{"formula": "Cu4Zn2Sn2TeS5Se2", "sg": "P1", "case": "close pair", "xc": "HSE", "computed largest energy gap near the Fermi level [eV]": 1.032, "computed ε(lowest unoccupied) − ε(highest occupied) [eV]": 1.032, "energy change ΔE on forming the pair from isolated defects [eV]": 0.056}
{"formula": "MgZn4Se5", "sg": "I-4", "case": "neutral Se interstitial, 30-atom cell, from the pure elements", "xc": "r2SCAN+D3(BJ)", "defect formation enthalpy ΔHf [eV]": 1.98}
{"formula": "Mn2Sn3O8", "sg": "C2/m", "case": "(100) surface, 10.0 Å film", "xc": "r²SCAN", "net magnetization [μB/atom]": 0.77}
{"formula": "Ni4Au2Sn7", "case": "(001)-oriented slab, ≈8-Å-thick layer with the outermost Sn substituted by Si, indices in the ordered crystal's lattice basis", "xc": "HSE", "work function [eV]": 4.84}
{"formula": "IrCoCuAl", "case": "(110) film, about 8 Å thick, with Ru for the outermost Al", "xc": "HSE", "computed band-gap energy [eV]": 0.00}
{"formula": "YScAl2N4", "sg": "R3m", "case": "(11-20) surface, 6.2 Å film", "xc": "r²SCAN", "valence band maximum below the vacuum level [eV]": 3.91}
{"formula": "Hf4MoC3N2", "sg": "R-3m", "case": "neutral C vacancy (V_{C}) (next to 6 Hf), 30-atom host supercell, chemical potentials taken from the elemental phases", "xc": "r²SCAN", "defect formation enthalpy ΔHf [eV]": 2.72}
{"formula": "Ba2CrO3F", "sg": "P4/nmm", "xc": "r²SCAN", "maximum spin magnetic moment on a single atom [μB]": 2.455}
{"formula": "Tl2Au4S3", "sg": "Pmmn", "case": "neutral interstitial H (H_{i}), 36-atom host supercell, chemical potentials taken from the elemental phases", "xc": "HSE", "remark": "doubtful: it includes the strain energy of another functional's geometry", "defect formation enthalpy ΔHf [eV]": 1.55}
{"formula": "As2S2Se", "case": "Zn substituting for As (site 2 of 2) in a sheet, 1 in 8", "xc": "HISS", "valence band maximum below the vacuum level [eV]": 6.51}
{"formula": "Hf4SeS", "sg": "P-6m2", "case": "substitutional Ti on the Hf site (Ti_{Hf}) (3-fold site), 1/16 substitution", "xc": "MS1", "N(E) within ~0.4 eV of EF [states/eV per atom]": 0.461}
{"formula": "Ru2Co3Al5", "sg": "P4/mmm", "xc": "mTASK", "computed band-gap energy [eV]": 0.00}
{"formula": "rock-salt ScSe", "sg": "Fm-3m", "case": "(1 1 0) surface, 15.3 Å slab", "xc": "BEEF-vdW", "remark": "doubtful: it includes the strain energy of another functional's geometry", "surface energy per unit area [J/m2]": 0.79}
{"formula": "YPd2Sn2", "sg": "P4/nmm", "xc": "PET-OMat-S (machine-learned potential)", "formation energy [eV per atom]": -0.71}
{"formula": "Zr6FeBi2", "sg": "P31m", "xc": "r²SCAN", "remark": "doubtful: a reported test of magnetic order or of stability may not show what is said of it", "lattice constant a [angstrom]": 7.921, "unit-cell parameter c [angstrom]": 3.656}
{"formula": "Nb3CrAl2C2", "sg": "P3m1", "case": "neutral C vacancy (V_{C}) (next to 6 Nb), 32-atom host supercell, chemical potentials taken from the elemental phases", "xc": "r²SCAN", "defect formation enthalpy ΔHf [eV]": 2.37}